Calculated properties

compound & symmetry & experiment & theory & result \\
\hline
orthorhombic Rb$_{3}$IO$_{4}$ & Imm2, orthorhombic & - & r2SCAN & hole mass (along b) 1.1 m_e; hole mass (along a) 32 m_e; hole mass (along c) 32 m_e \\
tetragonal ErYO$_{2}$Br$_{2}$ & P4mm, tetragonal & - & r2SCAN+rVV10 & hole mass (in the ab plane) 2.2 m_e; hole mass (along c) 1.1 m_e \\
Sr5(PO4)3F & P63/m & - & r2SCAN & hole mass (in the ab plane) 22 m_e; hole mass (along c) 6.6 m_e \\
triclinic C$_{6}$H$_{5}$IN$_{2}$O$_{2}$ & P$\bar{1}$, triclinic & - & r2SCAN+rVV10 & hole mass (at 14° from [111]) 4.8 m_e; hole mass (at 23° from [1−1−1]) 8.3 m_e; hole mass (at 8° from [01−1]) 12 m_e \\
Li2Sc2ZrSe6 & C2/m & - & r2SCAN & hole mass (along b) 0.35 m_e; hole mass (along a) 0.37 m_e; hole mass (normal to the ab plane) 3.4 m_e \\
orthorhombic La$_{2}$FeN$_{3}$ (lanthanum iron nitride) & Immm, orthorhombic & - & r2SCAN & hole mass (along c) 0.88 m_e; hole mass (along a) 1.4 m_e; hole mass (along b) 2.9 m_e \\
monoclinic AgCr$_{5}$S$_{8}$ (silver chromium sulfide) & P2$_{1}$/m, monoclinic & - & r2SCAN & hole mass (at 16° from [10−1]) 1.2 m_e; hole mass (along b) 3.2 m_e; hole mass (at 23° from [101]) 5.5 m_e \\
monoclinic C$_{16}$H$_{16}$NOP & P2$_{1}$, monoclinic & - & r2SCAN+rVV10 & hole mass (along b) 11 m_e; hole mass (at 8° from a) 33 m_e \\
Ba4SrTe5 & R-3m & - & r2SCAN+rVV10 & hole mass (in the ab plane) 0.70 m_e; hole mass (along c) 0.80 m_e \\
orthorhombic Na$_{2}$TbWO$_{4}$(PO$_{4}$) & Ibca, orthorhombic & - & r2SCAN & hole mass (along b) 10 m_e; hole mass (along a) 11 m_e; hole mass (along c) 17 m_e \\
monoclinic CoB$_{2}$S$_{4}$O$_{16}$ & P2$_{1}$/c, monoclinic & - & r2SCAN+U & hole mass (at 10° from a) 25 m_e; hole mass (along b) 34 m_e \\
Li4Mn3Cr(PO4)4 & Pm & - & r2SCAN+U & hole mass (along b) 1.2 m_e; hole mass (along a) 49 m_e \\
trigonal Li$_{2}$AmF$_{6}$ (lithium americium fluoride) & P$\bar{3}$1m, trigonal & - & r2SCAN & hole mass (in the ab plane) 14 m_e; hole mass (along c) 5.4 m_e \\
trigonal zinc sulphide & P3m1, trigonal & ZnS (wurtzite, P63mc): hole mass 0.49 m_e (in the basal plane, top valence band (Γ9)), hole mass 1.4 m_e (along c, A valence band) & r2SCAN & hole mass (in the ab plane) 1.1 m_e; hole mass (along c) 1.9 m_e \\
orthorhombic niobium oxytrifluoride & Aem2, orthorhombic & - & r2SCAN+rVV10 & hole mass (along c) 0.61 m_e; hole mass (along a) 3.9 m_e \\
triclinic C$_{8}$H$_{5}$Cl$_{2}$NO$_{2}$S$_{4}$ & P$\bar{1}$, triclinic & - & r2SCAN+rVV10 & hole mass (at 17° from c) 1.7 m_e; hole mass (at 2° from [110]) 7.1 m_e; hole mass (at 18° from [1−10]) 8.4 m_e \\
orthorhombic GeSbS & Pnna, orthorhombic & - & r2SCAN+rVV10 & hole mass (along b) 1.4 m_e; hole mass (along c) 1.6 m_e; hole mass (along a) 1.7 m_e \\
monoclinic K$_{2}$PoCl$_{8}$ & C2/m, monoclinic & - & r2SCAN+rVV10 & hole mass (at 9° from the normal to the bc plane) 1.7 m_e; hole mass (along b) 12 m_e; hole mass (at 9° from c) 16 m_e \\
BaMn(PO4)F2 & P21/c & - & r2SCAN+U & hole mass (at 14° from the normal to the ab plane) 2.0 m_e \\
orthorhombic MoSe$_{2}$Cl$_{12}$ & Fdd2, orthorhombic & - & r2SCAN+U+rVV10 & hole mass (along b) 6.1 m_e; hole mass (along a) 7.6 m_e; hole mass (along c) 19 m_e \\
tetragonal BeGaAlSe$_{4}$ (beryllium gallium aluminum selenide) & I$\bar{4}$, tetragonal & - & r2SCAN & hole mass (in the ab plane) 0.87 m_e; hole mass (along c) 0.91 m_e \\
CuVF6 & P-1 & - & r2SCAN & hole mass (at 3° from c) 3.3 m_e; hole mass (at 15° from a) 12 m_e; hole mass (at 15° from the normal to the ac plane) 15 m_e \\
triclinic InPO$_{4}$·H$_{2}$O & P$\bar{1}$, triclinic & - & r2SCAN & hole mass (at 8° from [111]) 3.6 m_e; hole mass (at 15° from [01−1]) 5.6 m_e; hole mass (at 15° from a) 20 m_e \\
trigonal Ra$_{2}$SrS$_{3}$ (radium strontium sulfide) & P$\bar{3}$m1, trigonal & - & r2SCAN+rVV10 & hole mass (in the ab plane) 1.2 m_e; hole mass (along c) 1.2 m_e \\
monoclinic KNaYCl$_{5}$ (potassium sodium yttrium chloride) & C2/c, monoclinic & - & r2SCAN+rVV10 & hole mass (at 8° from [10−1]) 1.3 m_e; hole mass (along b) 11 m_e; hole mass (at 17° from [101]) 11 m_e \\
TlGdSiSe4 & P21 & - & r2SCAN+rVV10 & hole mass (along [10−1]) 0.40 m_e; hole mass (along b) 2.4 m_e; hole mass (at 18° from [101]) 2.9 m_e \\
LaCeAl2O6 & No. 123 & - & r2SCAN+U & hole mass (in the ab plane) 24 m_e \\
triclinic C$_{10}$H$_{13}$NO$_{3}$ & P$\bar{1}$, triclinic & - & r2SCAN+rVV10 & hole mass (at 4° from a) 2.7 m_e; hole mass (at 16° from c) 2.8 m_e; hole mass (at 3° from the normal to the ac plane) 50 m_e \\
monoclinic InGeF$_{3}$ & P2$_{1}$/m, monoclinic & - & r2SCAN+rVV10 & hole mass (normal to the ab plane) 1.0 m_e; hole mass (along b) 1.4 m_e; hole mass (along a) 4.5 m_e \\
CaZrO3 & Pbam & - & r2SCAN & hole mass (along b) 2.1 m_e; hole mass (along a) 2.3 m_e; hole mass (along c) 4.5 m_e \\
monoclinic In$_{2}$HfI$_{2}$Br$_{4}$ & C2/m, monoclinic & - & r2SCAN+rVV10 & hole mass (along b) 0.71 m_e; hole mass (at 13° from a) 1.2 m_e; hole mass (at 13° from the normal to the ab plane) 1.8 m_e \\
orthorhombic HfSnSe$_{3}$ (hafnium tin selenide) & Pnma, orthorhombic & - & r2SCAN+rVV10 & hole mass (along a) 0.38 m_e; hole mass (along b) 0.67 m_e; hole mass (along c) 1.6 m_e \\